Calculated properties

- monoclinic hafnium oxide, C-for-O substitution adjacent to a Ta-for-Hf substitution, charge 0, spin 1/2, on the O site with 4 Hf at a mean 2.20 Å, about C1 symmetry, nucleus: C with 1 Ta at 2.03 Å and 3 Hf at 2.25 to 2.34 Å, part of the defect and with the most spin: PBEsol on HSE06 geometries (remark: this charge is never the stable one) isotropic ¹³C hyperfine coupling a 31.3 MHz, axial ¹³C hyperfine coupling b (A∥ = a + 2b) 52.1 MHz, net spin on the atom (in its Voronoi cell) 0.628 electrons
- gas-phase dissociation SeCl(OSiMe3) → Se(OSiMe3) + Cl: ωB97M-V//ωB97X-D3(BJ) (remark: not checked against measurements) bond dissociation energy at 0 K 2.63 eV
- amorphous ternary oxide containing indium and zinc in a mole ratio of 1 to 5, O atom (bonded to 4 Zn; 3.42 Å from the defect) at interstitial H (charge -1; as a hydroxyl; nearest metals Zn at 2.2 Å, Zn at 2.3 Å, Zn at 2.4 Å, Zn at 2.4 Å and Zn at 2.5 Å): DFT (r2SCAN) (remark: such values missed their lab check; a learned potential made the glass; metals trap two of the electrons, and in HSE06 such forms are almost never as stable as charge +1; includes a lasting rearrangement of the glass) quadrupole coupling C_Q of ¹⁷O 2.21 MHz, field-gradient asymmetry η 0.86
- Al(CH₃)₃ adsorbed on Al/Ni-terminated NiAl(110) precovered with 3.0 ethylcyclopentadienyl groups per square nanometre, surface cell area 1.64 nm²: r2SCAN+rVV10//rev-vdW-DF2 (remark: the same calculation in rev-vdW-DF2 missed its lab check on clean surfaces; it may split as it lands; the clean surface's cell may differ in width; it binds differently on the clean surface) change in adsorption energy from the clean surface (positive if weaker) 0.12 eV
- amorphous InGaZnO_x (In/Ga/Zn molar ratio 1/1/2), In atom (neighbours O at 2.11, 2.12, 2.14, 2.18, 2.19 and 2.30 Å; nearest metal In at 3.08 Å), quenched sample no. 7, free of defects: LAK ΔSCF on r2SCAN geometries (remark: not checked against measurements; a learned potential made the glass) core-level In 3d binding-energy shift (relative to its element's mean in the defect-free film) -0.49 eV
- fluorine interstitial near the heterointerface of an amorphous HfO₂ film on amorphous InGaZn₄O₇, 0.4 Å inside a-InGaZn₄O₇ from interface 2, Hf coordination number 2 (q = +1) and 1 (q = -1): hybrid DFT (HSE06) (remark: one site in one model; one charge is only metastable; the glass itself may hold the carrier; includes a wider rearrangement of the stack; involves a charge at which the stack's own anions bond to each other; the defect moves or rebonds away from this site; not converged with the cell's size; this method missed its lab check; includes rebonding) mass-weighted displacement ΔQ between the charge states (+1/0) 18.2 amu^½ Å
- amorphous InGaZnO_x (In/Ga/Zn molar ratio 3/2/1), O atom (bonded to 1 In, 1 Ga and 2 Zn at 1.90 to 2.24 Å), quenched sample no. 4, free of defects: DFT (r2SCAN) (remark: such values missed their lab check; a learned potential made the glass) quadrupole coupling C_Q of ¹⁷O 2.49 MHz, field-gradient asymmetry η 0.26
- Pd at the Σ27 (115)[1-10] symmetric tilt grain boundary in fcc Cu, substituting on the most open Cu site, one solute atom per 1.00 nm²: DFT (r2SCAN) (remark: this method missed its lab check) segregation energy from a substitutional site in bulk Cu (negative if bound) -0.31 eV